Within DFT-r2SCAN, the (110) surface of NbV5W4 (P4/mmm) (6.5 Å film) is found to have a work function of 4.86 eV. Cu7Ag (P-6m2, No. 187) was studied in SevenNet-0 (machine-learned potential), where its formation energy equals 0.05 eV/atom. The (0 0 1) face of AuIn8Bi2 (C2/m, No. 12) (14.5 Å film) was studied in DFT-PBEsol, where its mean distance to the nearest neighbour equals 2.940 Å, its distance between the film's outermost nuclei equals 12.52 Å and its shortest distance between two atoms equals 2.764 Å. Within WC, the (11-20) face of BaAuO2 (P63/mmc, No. 194) (6.3 Å film) is found to have a work function of 4.26 eV. Within DFT-r2SCAN, Co3Ga2Al2 (R-3m, No. 166) is found to have a formation energy of -0.31 eV/atom. Within HSE06+BSE, Ba2N6BrCl (Pm) is found to have a median energy of the optical transitions of 8.550 eV. The (010) surface of Cd3Se2Te (Imm2) (13.2 Å film) was studied in DFT-HSE06, where its calculated band gap equals 1.76 eV. Within DFT-HSE06, the neutral aluminum self-interstitial (Al_i) in La2ScAlO6 (R3, No. 146) (30-atom cell) (remark: doubtful) is found to have a net spin moment of the cell of 0.500 μB and a largest spin moment on one atom of 0.127 μB. Within optB88-vdW, Cd4ZnHgS6 (Cm, No. 8) is found to have a formation energy of -0.76 eV/atom. Within r²SCAN+D3(BJ), BiSb5SeTe8 (Cm) is found to have a volume of 32.8 Å³/atom. Within MACE-MPA-0 (machine-learned potential), Zr substituting for Ti in TiAl3 (C2/m) (1 in 9) is found to have a substitution energy of 0.13 eV. Within DFT-r2SCAN, a neutral vacancy on the platinum sublattice (V_Pt) in Y4PtSe2S (P2/m, No. 10) (32-atom cell, from the pure elements) is found to have a formation energy of 2.88 eV.